Calculated properties

r2SCAN ΔSCF on r2SCAN+rVV10 geometries gives a surface Ti atom (bonded to 5 N, and to F of the adsorbate; level with the adsorbate-free surface's top heavy atom; Ti-N 2.03 to 2.24 Å, Ti-adsorbate F 2.03 Å; one of 2 alike) beside intact adsorbed WF6 on clean (100) surface of TiN (0.86 nm⁻² coverage) (remark: its lab check passed, but had no case like this) a core-level Ti 2p3/2 binding-energy shift (relative to the substrate's own line) of 0.37 eV, an initial-state part of the Ti 2p3/2 shift (relative to the substrate's own line) of 0.48 eV and a final-state (screening) part of the Ti 2p3/2 shift (relative to the substrate's own line) of -0.11 eV.